- ZrRuFeSn (F-43m): r2SCAN meta-GGA theoretical maximum gap around the Fermi energy 0.265 eV, theoretical gap between the highest occupied and lowest unoccupied levels 0.265 eV
- Ti2SbS (R3m), neutral Sb vacancy, 52-atom cell, from the pure elements: HSE06 hybrid DFT (remark: doubtful: it includes the strain energy of another functional's geometry) formation energy 2.16 eV
- orthorhombic Sn2Sr3O7 (Cmcm), Si_Sn center, 25% Si doping: DD-r2SCANH theoretical maximum gap around the Fermi energy 5.502 eV, theoretical gap between the highest occupied and lowest unoccupied levels 5.502 eV
- orthorhombic Au2SrSiSe4 (I222), Sb_Se center, 25% Sb doping: r2SCAN meta-GGA lattice parameter a 6.869 Å, unit-cell parameter b 8.261 Å, c-axis lattice parameter 7.506 Å, ⟨d_NN⟩ (dopant site, 2-fold coordination) 2.578 Å, ΔV_atom/V_atom -2.040 %
- hexagonal Ag3Pd (P6_3/mmc): r2SCAN+D3(BJ) heat of formation -0.07 eV per atom
- tetragonal CrW2(110) slab (I4/mmm), 10.8 Å slab: r2SCAN meta-GGA surface energy σ 3.43 J m-2
- zinc aluminate spinel: HISS theoretical maximum gap around the Fermi energy 7.125 eV, theoretical gap between the highest occupied and lowest unoccupied levels 7.125 eV
- La2AsTe (P4/mmm), (110) surface, 12.5 Å film: AM05 (remark: doubtful: it includes the strain energy of another functional's geometry) surface energy σ 0.48 J m-2
- MoSi2, (001) film, about 8 Å thick: DFT (PBEsol) DOS within ~0.2 eV of E_F 0.530 states/eV per atom
- rhombohedral manganese(II) carbodiimide (R-3m), P_N center, substitution level 1/16: HSE06 hybrid DFT (remark: doubtful: it includes the strain energy of another functional's geometry) ΔE_sub 2.59 eV
- cubic VNbF6 (Fm-3m), Hf_Nb center, substitution level 1/4: r2SCAN meta-GGA (remark: not the ground state; doubtful) ΔE_sub -4.35 eV
- cubic caesium cadmium chloride, neutral V_Cl center, 35-site supercell, all Δμ = 0 relative to the elemental phases: DFT-LDA (remark: doubtful: it includes the strain energy of another functional's geometry) formation energy 2.49 eV
- La2Cu6P3 (P31m), neutral La interstitial, 33-atom cell: HSE12 DOS within ~0.4 eV of E_F 0.256 states/eV per atom
- CaSnO3 (R-3), Co substituting for Sn, 1 in 8: DFT (PBEsol) total spin magnetic moment of the cell 1 Bohr magnetons, maximum local spin moment 0.767 Bohr magnetons
- monoclinic Ru2Cr (C2/m): DFT (PBEsol) average volume per atom 12.7 Å^3/atom
- trigonal barium metatantalate (P-31m): TM average volume per atom 15.6 Å^3/atom
- tetragonal UCaLiF8 (I-4), W_U center, substitution level 1/4: DFT (PBEsol) lattice parameter a 5.208 Å, c-axis lattice parameter 10.73 Å, ⟨d_NN⟩ (dopant site, 8-fold coordination) 1.982 Å, ΔV_atom/V_atom -2.558 %
- Ta2Mo2Se5Te3 (P3m1), neutral Se vacancy (site 2 of 5), 36-atom cell: rVV10 DOS within ~0.4 eV of E_F 0.449 states/eV per atom, near-E_F spin polarization -4.16 %, total spin magnetic moment of the cell 1.657 Bohr magnetons, maximum local spin moment 0.273 Bohr magnetons
- tetragonal Nb3Zr3C2N4 (P4mm), Ta_Nb center (site 1 of 3), substitution level 1/12: r2SCAN+rVV10 DOS within ~0.4 eV of E_F 0.340 states/eV per atom
- monoclinic Ge6Si9Sb (C2/m), far configuration: r2SCAN meta-GGA closest separation of the Sb atom pair 4.550 Å
- tetragonal Zn3Cu2Ag(110) slab (P4/mmm), 6.0 Å slab: WC (remark: doubtful) DOS within ~0.2 eV of E_F 0.323 states/eV per atom
- Ga2AsSb (I-42d), (110) surface, 8.4 Å film: DFT (PBEsol) surface energy σ 0.61 J m-2
- tetragonal BeNaP(100) slab (P4/nmm), 5.6 Å slab: N12-SX theoretical E_g 1.42 eV
- GaCuY2, (110) slab, roughly 7 Å in thickness, outermost Ga sites occupied by Al: rev-vdW-DF2 workfunction 3.95 eV